Calculated properties

compound	space group	case	functional	density of states within about 0.4 eV of the Fermi energy [states/eV per atom]
ScNbRuRh	F-43m, no. 216	neutral scandium on the ruthenium site (Sc(Ru)), supercell size: 32 atoms	vdW-DF2	0.881